First-principles data

- cadmium tin chloride CdSnCl6 in R-3, No. 148: revTPSS (remark: doubtful: it includes the strain energy of another functional's geometry) formation energy -0.97 eV atom⁻¹
- rubidium aluminum sulfide RbAlS2 in C2/c, No. 15: TPSS formation energy -1.37 eV atom⁻¹
- Ca2NCl (calcium nitride chloride) in P63/mmc, No. 194: HSE06 hybrid DFT formation energy -1.61 eV atom⁻¹
- ScTaN2O in Ima2, No. 46: DFT (PBEsol) formation energy -1.95 eV atom⁻¹
- vanadium gallium silicide V5Ga2Si in I4/mcm, No. 140: PET-MAD-S 1.6 (machine-learned potential) formation energy -0.34 eV atom⁻¹
- strontium indium arsenide Sr3In2As4 in C2/m, No. 12: DFT (PBEsol) formation energy -0.80 eV atom⁻¹
- Ba-Sr-Ca compound Ba2Sr6Ca in C2/m, No. 12: DFT (PBEsol) formation energy 0.01 eV atom⁻¹
- magnesium manganese oxide MgMn2O8 in P-3m1, No. 164: rVV10 formation energy -1.65 eV atom⁻¹
- Pb2Sn4S4TeSe in Cm, No. 8: OFR2 (remark: doubtful: it includes the strain energy of another functional's geometry) formation energy -0.44 eV atom⁻¹
- W-Rh-Pt compound WRhPt in Imm2, No. 44: TM (remark: doubtful: it includes the strain energy of another functional's geometry) formation energy -0.29 eV atom⁻¹
- rubidium scandium fluoride RbSc2F7 in Cmmm, No. 65: HSE06 hybrid DFT (remark: doubtful: it includes the strain energy of another functional's geometry) formation energy -3.96 eV atom⁻¹
- Nb2Sn3S10 in C2/m, sheet, 1 layer: r2SCAN+D3(BJ) formation energy -0.73 eV atom⁻¹
- magnesium indium nitride Mg4In2N in I41/amd, No. 141: SCAN+rVV10 (remark: doubtful: it includes the strain energy of another functional's geometry) formation energy -0.49 eV atom⁻¹
- titanium tantalum zinc carbide TiTaZnC in R3m, No. 160: r2SCAN+SOC (remark: doubtful: it includes the strain energy of another functional's geometry) formation energy -0.55 eV atom⁻¹
- Ta2Pd4Ag2Hg in Cm: PET-OMAD-S (machine-learned potential) formation energy -0.19 eV atom⁻¹
- Hf4TeSe3 in C2, No. 5: DFT-LDA (remark: doubtful: it includes the strain energy of another functional's geometry) formation energy -1.12 eV atom⁻¹